Calculated properties

1. CdNi(SO<sub>4</sub>)<sub>2</sub> (P-3m1): r2SCAN+U computed smallest valence-to-conduction band separation at the same k-point 4.09 eV
2. C<sub>3</sub>H<sub>5</sub>ClN<sub>4</sub>O<sub>4</sub> (P2<sub>1</sub>/c): HSE06 computed smallest valence-to-conduction band separation at the same k-point 3.26 eV, computed energy gap including spin-orbit interaction 3.26 eV
3. Ag<sub>2</sub>CrSe<sub>2</sub>F (Pmmn): HSE06 computed smallest valence-to-conduction band separation at the same k-point 0.49 eV
4. CeScI<sub>6</sub> (P-31m): HSE06 computed smallest valence-to-conduction band separation at the same k-point 2.40 eV